Calculated properties

We ran B3LYP-D4/C-PCM with no outer waters on aqueous [Ni(H2O)6]³⁺ (octahedral, doublet) and found that its r_min(Ni–O_water) is 1.902 Å and its max. nickel–water bond length r(Ni–Ow) is 2.086 Å.